{"compound": "Ti₃Po₂O₁₀", "space_group": "P4̄m2", "method": "hybrid DFT (HSE06)", "total magnetic moment per atom [μ_B/atom]": 0.00}
{"compound": "MgTiCl₆", "space_group": "P3̄1m", "method": "r2SCAN+rVV10", "total magnetic moment per atom [μ_B/atom]": 0.00}
{"compound": "TiCdAl₃₈Sb₄₀", "space_group": "P4̄2m", "method": "r2SCAN+rVV10", "remark": "the magnetic order is undecided", "total magnetic moment per atom [μ_B/atom]": 0.01}
{"compound": "SrB₂O₄", "space_group": "Pbcn", "method": "r2SCAN0", "total magnetic moment per atom [μ_B/atom]": 0.00}
{"compound": "KInSe₂", "space_group": "Pbca", "method": "DFT (r2SCAN)", "total magnetic moment per atom [μ_B/atom]": 0.00}
{"compound": "HfZrCu", "space_group": "Fmmm", "method": "DFT (r2SCAN)", "remark": "the magnetic order is undecided", "total magnetic moment per atom [μ_B/atom]": 0.05}
{"compound": "MgH₂", "space_group": "Cmce", "method": "DFT (r2SCAN)", "total magnetic moment per atom [μ_B/atom]": 0.00}
{"compound": "Cu₃Au₃Ta₂Te₈", "space_group": "R3m", "method": "DFT (r2SCAN)", "total magnetic moment per atom [μ_B/atom]": 0.00}
{"compound": "Be₂TeSe", "space_group": "I4̄2d", "method": "hybrid DFT (HSE06)", "total magnetic moment per atom [μ_B/atom]": 0.00}
{"compound": "SnGe", "space_group": "F-43m", "method": "DFT (r2SCAN)", "total magnetic moment per atom [μ_B/atom]": 0.00}
{"compound": "Y₂Hg₉Ge₄F₂₄", "space_group": "P3̄", "method": "r2SCAN+D4", "total magnetic moment per atom [μ_B/atom]": 0.00}
{"compound": "RbTlEr₄Ta₂W₄O₂₄", "space_group": "P1̄", "method": "PBE0", "remark": "4f moments left out", "total magnetic moment per atom [μ_B/atom]": 0.00}
{"compound": "Be₂Si₇S₁₆", "space_group": "I4̄2m", "method": "hybrid DFT (HSE06)", "total magnetic moment per atom [μ_B/atom]": 0.00}
{"compound": "MoB", "space_group": "Pnma", "method": "DFT (r2SCAN)", "total magnetic moment per atom [μ_B/atom]": 0.00}
{"compound": "rutile GeO₂", "method": "hybrid DFT (HSE06)", "total magnetic moment per atom [μ_B/atom]": 0.00}
{"compound": "PN₂H", "space_group": "I2₁2₁2₁", "method": "hybrid DFT (HSE06)", "total magnetic moment per atom [μ_B/atom]": 0.00}